DFT results

AuSn2 in C2/c, monoclinic, (001) slab, thickness t = 6.4 Å by DFT-PBEsol (remark: doubtful) → electronic DOS in a window of about ±0.2 eV centered on the Fermi energy 0.537 states/eV per atom